DFT results

- LaIrZn₂ (R3m): r²SCAN field gradient Vzz (Ir) 25.7 ×10²¹ V/m², field gradient's asymmetry (Ir) 0.00